DFT results

wurtzite GaN (P6<sub>3</sub>mc, #186), B incorporated on the Ga sublattice complexed with B incorporated on the Ga sublattice (BGa–BGa), charge +1, C1 symmetry, local vibrational mode: the 6th highest of 13 found about its light atoms | r2SCAN (remark: further local modes may be missing; may lie within the host's longitudinal optical band) | fractional contribution to the kinetic energy of the mode from one nitrogen atom located 1.60 Å from the defect boron: 0.02 | angle of the mode eigenvector to the c axis at the defect boron atom lying closer to its nearest nitrogen neighbour: 73 degrees
A-La<sub>2</sub>O<sub>3</sub>, N incorporated on the O sublattice complexed with Si incorporated on the La sublattice (NO–SiLa), charge +3, at a 4-fold site of O, C1 symmetry, local vibrational mode: the 4th highest of 5 | r2SCAN | KE(O)/KE(mode) for O at 1.63 Å from defect Si (higher ratio of 2 such atoms): 0.38 | mode kinetic energy fraction on O at 1.63 Å from the defect Si atom (lower value of 2 such neighbors): 0.35 | fraction of the mode's kinetic energy localized on the defect's Si atom: 0.20 | fractional contribution to the kinetic energy of the mode from one oxygen atom located 1.65 Å from the defect silicon: 0.04 | polar angle θ of the displacement relative to c (defect Si): 90 degrees
rutile SnO2 (P42/mnm), In on Sn's site next to N on O's site, charge +3, C1 symmetry, local vibrational mode: the highest of 2 found about its light atoms | r2SCAN | fraction of the mode's kinetic energy localized on the defect's N atom: 0.54 | fractional contribution to the kinetic energy of the mode from one oxygen atom located 1.35 Å from the defect nitrogen: 0.34 | fractional contribution to the kinetic energy of the mode from one oxygen atom located 1.38 Å from the defect nitrogen: 0.12 | polar angle θ of the displacement relative to c (defect N): 53 degrees
diamond-cubic Ge, substitutional As dopant complexed with O at an interstitial site (As<sub>Ge</sub>–O<sub>i</sub>), at the measured lattice, charge +1, C1 symmetry, local vibrational mode: the highest of 2, an asymmetric Ge-O-Ge stretch | r2SCAN | fraction of the mode's kinetic energy localized on the defect's O atom: 0.91 | fraction of the mode's kinetic energy on a Ge atom 1.76 Å from the defect's O atom: 0.05 | fraction of the mode's kinetic energy on a Ge atom 1.79 Å from the defect's O atom: 0.04 | tilt of the defect O atom's oscillation direction away from ⟨111⟩: 2 degrees
C (Fd-3m, #227), substitutional Mg dopant complexed with interstitial C (Mg<sub>C</sub>–C<sub>i</sub>), charge -2, C1 but nearly Cs symmetry, local vibrational mode: the 2nd highest of 2 found about its light atoms, mostly of atoms other than the defect's C | r2SCAN (remark: the defect has a further local mode, which wasn't calculated) | fraction of the mode's kinetic energy on one C atom 1.51 Å from the defect C atom: 0.30 | fraction of the mode's kinetic energy on a nearby C atom (largest contribution among 4 such atoms): 0.17 | fraction of the mode's kinetic energy on a nearby C atom (2nd largest contribution among 4 such atoms): 0.17 | fractional contribution of a nearby carbon atom to the kinetic energy of the mode (3rd highest of 4 such contributions): 0.15 | fractional contribution of a nearby carbon atom to the kinetic energy of the mode (4th highest of 4 such contributions): 0.12
cubic Y<sub>2</sub>O<sub>3</sub>, Hf incorporated on the Y sublattice complexed with Si incorporated on the Y sublattice (HfY–SiY), charge 0, C1 symmetry, local vibrational mode: the highest of 3 | r2SCAN | fraction of the mode's kinetic energy localized on the defect's Si atom: 0.40 | fractional contribution to the kinetic energy of the mode from one oxygen atom located 1.70 Å from the defect silicon: 0.34 | fractional contribution to the kinetic energy of the mode from one oxygen atom located 1.71 Å from the defect silicon: 0.15 | tilt of the defect Si atom's oscillation direction away from ⟨110⟩: 11 degrees
w-AlN, B incorporated on the Al sublattice complexed with interstitial N (B<sub>Al</sub>–N<sub>i</sub>), charge +3, Cs symmetry, local vibrational mode: the 3rd highest of 5, shared by the defect's N and B | r2SCAN (remark: the structure may be metastable in r2SCAN) | fraction of the mode's kinetic energy localized on the defect's N atom: 0.53 | modal KE fraction (N neighbor, 1.30 Å from defect N): 0.19 | fraction of the mode's kinetic energy localized on the defect's B atom: 0.15 | modal KE fraction (N neighbor, 1.35 Å from defect N): 0.09 | polar angle θ of the displacement relative to c (defect N): 57 degrees
cubic InP (F-43m, #216), N incorporated on the P sublattice complexed with a vacancy on the P sublattice (NP–VP), charge +1, C1 symmetry, local vibrational mode: the 2nd highest of 3 | r2SCAN (remark: the structure may be metastable in r2SCAN) | fraction of the mode's kinetic energy localized on the defect's N atom: 0.94 | tilt of the defect N atom's oscillation direction away from ⟨110⟩: 3 degrees
cubic Sc2O3 (Ia-3), Al on Sc's site next to N on O's site, charge +4, C1 symmetry, local vibrational mode: the 3rd highest of 6 found about its light atoms | r2SCAN | fraction of the mode's kinetic energy localized on the defect's Al atom: 0.44 | fractional contribution to the kinetic energy of the mode from one oxygen atom located 1.74 Å from the defect aluminum: 0.28 | fractional contribution to the kinetic energy of the mode from one oxygen atom located 1.75 Å from the defect aluminum: 0.22 | tilt of the defect Al atom's oscillation direction away from ⟨110⟩: 1 degrees
cuprite (Cu<sub>2</sub>O), N incorporated on the O sublattice complexed with a vacancy on the O sublattice (NO–VO), charge 0, Cs but nearly C2v symmetry, local vibrational mode: the 3rd highest of 3 | r2SCAN (remark: may lie within the host's longitudinal optical band) | fraction of the mode's kinetic energy localized on the defect's N atom: 0.74 | mode KE fraction on one Cu at 1.81 Å from defect N (higher of 2 values): 0.11 | fraction of the mode's kinetic energy on a Cu atom 1.81 Å from the defect's N atom (smaller fraction of 2 such atoms): 0.06 | tilt of the defect N atom's oscillation direction away from ⟨110⟩: 9 degrees
wurtzite ZnO (P63mc), Ga on Zn's site next to Na on Zn's site, charge 0, C1 symmetry, local vibrational mode: the 2nd highest of 3 found about its light atoms, mostly of atoms other than the defect's Na | r2SCAN (remark: the defect has a further local mode, which wasn't calculated; may lie within the host's longitudinal optical band) | modal KE fraction (nearby O, higher value of 2): 0.21 | fractional contribution to the kinetic energy of the mode from one oxygen atom located 2.17 Å from the defect sodium: 0.17 | fractional contribution to the kinetic energy of the mode from one oxygen atom located 2.16 Å from the defect sodium: 0.12 | fractional contribution to the kinetic energy of the mode from one oxygen atom located 2.19 Å from the defect sodium: 0.07 | mode kinetic energy fraction on the smaller contributor of 2 nearby O atoms: 0.06 | fraction of the mode's kinetic energy on a nearby Ga atom: 0.04
monoclinic ZrO<sub>2</sub> (P2<sub>1</sub>/c, #14), C incorporated on the O sublattice complexed with Sr incorporated on the Zr sublattice (CO–SrZr), charge +2, at a 3-fold site of O, C1 symmetry, local vibrational mode: the 2nd highest of 3, an asymmetric O-C-O stretch | r2SCAN (remark: the structure may be metastable in r2SCAN) | fraction of the mode's kinetic energy localized on the defect's C atom: 0.67 | fractional contribution to the kinetic energy of the mode from one oxygen atom located 1.32 Å from the defect carbon: 0.23 | fractional contribution to the kinetic energy of the mode from one oxygen atom located 1.30 Å from the defect carbon: 0.08
zinc-blende GaAs (F-43m), C on As's site next to Ga on As's site, charge -1, Cs symmetry, local vibrational mode: the 3rd highest of 3 | r2SCAN (remark: the structure may be metastable in r2SCAN; may depend on the cell's size and k-points) | fraction of the mode's kinetic energy localized on the defect's C atom: 0.94 | mode KE fraction on one Ga at 2.06 Å from defect C (higher of 2 values): 0.03 | fraction of the mode's kinetic energy on a Ga atom 2.06 Å from the defect's C atom (smaller fraction of 2 such atoms): 0.03 | tilt of the defect C atom's oscillation direction away from ⟨110⟩: 0 degrees
zinc-blende AlAs (F-43m, #216), O incorporated on the As sublattice complexed with Si incorporated on the Al sublattice (OAs–SiAl), charge 0, C3v symmetry, local vibrational mode: the highest of 8, 2-fold degenerate | r2SCAN | fraction of the mode's kinetic energy localized on the defect's O atom: 0.74 | fractional contribution to the mode's kinetic energy from the largest contributor of 3 aluminum atoms 1.90 Å from the defect's oxygen: 0.07 | kinetic energy distribution (KED) fraction for the 2nd most contributing of 3 Al atoms located 1.90 Å from the defect O: 0.07 | mode kinetic energy fraction on Al at 1.90 Å from the defect O atom (3rd highest value among 3 such neighbors): 0.07
2H-MoS<sub>2</sub>, C incorporated on the S sublattice complexed with Cl incorporated on the S sublattice (CS–ClS), 2H polytype, at the measured lattice, charge +1, C3v symmetry, local vibrational mode: the 2nd highest of 2, 2-fold degenerate | r2SCAN | fraction of the mode's kinetic energy localized on the defect's C atom: 0.93
4H-SiC, Al incorporated on the Si sublattice complexed with interstitial C (Al<sub>Si</sub>–C<sub>i</sub>), 4H polytype, charge +3, Cs symmetry, local vibrational mode: the highest of 7 found about its light atoms, an asymmetric C-C-C stretch | r2SCAN (remark: further local modes may be missing) | fraction of the mode's kinetic energy localized on the defect's C atom: 0.65 | fraction of the mode's kinetic energy on one C atom 1.32 Å from the defect C atom: 0.24 | fraction of the mode's kinetic energy on one C atom 1.35 Å from the defect C atom: 0.10 | polar angle θ of the displacement relative to c (defect C): 36 degrees